Computed values

wurtzite GaN with Y on 33.3% of the cation sites, (0001) film at +3% biaxial strain, one quasi-random Ga32Y16N48 cell / DFT-LDA (remark: the same calculation in r2SCAN+rVV10 missed its lab check) / ion-clamped dielectric constant perpendicular to c 6.66 / ε_∞ parallel to c 6.64
3C-SiC (F-43m) with P on 6.25% of the C sites (3.0×10²¹ cm⁻³), periodic array of neutral dopants, at the undoped r2SCAN lattice, no spin-orbit coupling / HSE06 on r2SCAN geometries (remark: not checked against measurements; the Fermi level is uncertain) / ε_F − ε_c 0.926 eV
hexagonal 2H-WS2 (P63/mmc) with S sites 1.56% occupied by N (5.7×10²⁰ dopants/cm³), bulk layered crystal, periodic array of neutral dopants, at the undoped r2SCAN+rVV10 lattice / r2SCAN on r2SCAN+rVV10 geometries (remark: the same calculation in HSE06 missed its lab check) / spin-orbit correction to the optical mass of the rigid-band host at equal hole concentration 1 %
Si(100) slab with Br surface coverage of 5.1 atoms per square nanometre, built from the bare p(2×2) surface with buckled dimers, 1.18 nm² cell / r2SCAN+rVV10 / n_bb,broken per simulation cell 0.0
elementary step CH3OH* + * → CH3* + OH* on Rh(211) / harmonic transition-state theory on optB88-vdW//rev-vdW-DF2 (remark: the same calculation in rev-vdW-DF2 missed its lab check on barriers; a lower path, on which other bonds change too, may exist) / log10(k_1/s⁻¹), forward step, T = 200 °C -0.5 / log10(k_1/s⁻¹), forward step, T = 300 °C 1.8 / log10(k_1/s⁻¹), forward step, T = 400 °C 3.5 / log10 of the backward rate constant in site⁻¹ s⁻¹ at 300 °C and unit coverages -6.1 / base-10 logarithm of the reactive sticking coefficient at 300 °C -6.9
Si(001) 2×1 surface without co-adsorbates, reaction SiH2* → SiH* + H* (decomposition of an adsorbed fragment; the group's H moves to a surface Si atom that is bonded to its site) bridging neighbouring atoms of two dimers in one row (Si and Ge), 2.36 nm² cell / rev-vdW-DF2//r2SCAN+rVV10 (remark: r2SCAN+rVV10 missed its lab check on barriers; a state with two lone dangling bonds may have a lower, spin-polarized form) / forward reaction barrier, E_a,fwd 0.69 eV / activation energy for the back reaction 0.82 eV
face-centered cubic silver, Au_Ag defect / r2SCAN meta-GGA (remark: the same calculation in PBEsol missed its lab check) / elastic dipole P, with P_ij = P δ_ij (positive for expansion of the host) 0.1 eV
atomic neon (one atom) on a freestanding monolayer h-BN nanosheet with a single N-site vacancy, the relaxed defect's two sides differ, and one is called the upper / rev-vdW-DF2 on r2SCAN+rVV10 geometries (remark: r2SCAN+rVV10 missed its lab check on the few such cases measured; partly strain, at r2SCAN+rVV10's lattice constant) / energy at the top of the permeation barrier, measured from the gas-phase level 5.94 eV / barrier to pass through the sheet from its physisorption well on the upper side 5.98 eV
reduced-density amorphous InGaZnO4 (ρ = 5.53 g cm⁻³), In atom (bonded to 5 O at 2.03 to 2.40 Å), defect-free, quenched sample 1 / HSE06 on r2SCAN geometries (remark: such values missed their lab check, which had only other elements; a learned potential made the glass; the sign means little, as η is near 1) / ¹¹⁵In quadrupole coupling C_Q (eQV_zz/h) 268 MHz
gas-phase ligand-exchange TS for BCl3 + Si2H6 → BHCl2 + SiH3SiH2Cl, singlet path / ωB97X-D3(BJ) / abs(ν_imag) 234 cm-1 / r_B–Si (extra reactant–reactant bond) 2.50 angstrom / Mayer bond order of the extra boron–silicon bond connecting the two reactant fragments 0.17 / overall charge on the first reactant's atoms by Hirshfeld (stockholder) partitioning -0.16 e
the aqueous oxidation of the Ge-H bond of Ge(SiH3)(OH)2-H (a cluster model of SiGe) by HO2⁻, 3 further explicit waters, etchant at 1 mol/L, one-step oxidation / LC-ωPBE-D3(BJ)/SMD//B3LYP-D4 (remark: this method missed its lab check) / relative Gibbs energy of the pre-reactive complex (25 °C, separated reactants as zero) 14.7 kJ mol⁻¹ / Gibbs energy of activation Δ‡G at 25 °C referenced to the separated reactants (Ge–O and H–O bond making, Ge–H and O–O bond breaking) 126.6 kJ mol⁻¹ / ΔG_PC relative to isolated reactants (T = 25 °C) -367.7 kJ mol⁻¹
AlNZr3 in No. 63, r2SCAN structure, axes a < c < b / LAK / ρ₀λ product along a (constant mean free path approximation) 8.29 ×10⁻¹⁶ Ω m² / b-axis ρ₀λ figure of merit in the constant-mean-free-path approximation 56.8 ×10⁻¹⁶ Ω m² / c-axis ρ₀λ figure of merit in the constant-mean-free-path approximation 20.1 ×10⁻¹⁶ Ω m² / constant-mean-free-path ρλ (harmonic mean over the three principal axes) 16.0 ×10⁻¹⁶ Ω m²
reaction Ir(acac)* + H* → Ir* + Hacac* on Ir(211), Hacac: acetylacetone (enol), acac: acetylacetonate / optB88-vdW//rev-vdW-DF2 (remark: this method puts whole depositions too far uphill) / ΔE_rxn (species adsorbed separately) 0.43 eV
substrate-free HfO2 film with a thickness of 5 cation layers, cut parallel to the (111) plane of the polar Pca21 crystal, polar axis c, at -1.5% biaxial strain, bare / LDA on r2SCAN+rVV10 geometries (remark: not checked against measurements; includes the effect of the field from its faces' net charge) / surface excess energy per unit area, averaged over both sides and referenced to the equally strained crystal 1.628 J m-2 / total energy minus that of the strain-free bulk P21/c structure 491.7 meV per cation
aluminum arsenide in No. 216, Sb_Al at the (111) intrinsic stacking fault, charge 0 / r2SCAN meta-GGA / Bader charge on Sb at the site closest to the fault plane 0.60 e / nearest-neighbor distance of Sb on the site nearest the fault plane 2.748 angstrom / Bader charge of Sb far from the fault 0.60 e / d_NN(Sb) far from the fault 2.749 angstrom / relaxation volume Ω_rel in the bulk-like region distant from the fault 18.8 Å³
gas-phase reaction Sc(tfac)3 → Sc(tfac)2 + tfac, tfac: trifluoroacetylacetonato / a collision-limit estimate on PBE0-D3(BJ) (remark: not checked against measurements; the functionals disagree widely) / maximum possible log10 k∞ at 200 °C, k∞ in s⁻¹ -26.6 / maximum possible log10 k∞ at 300 °C, k∞ in s⁻¹ -18.3 / maximum possible log10 k∞ at 400 °C, k∞ in s⁻¹ -12.4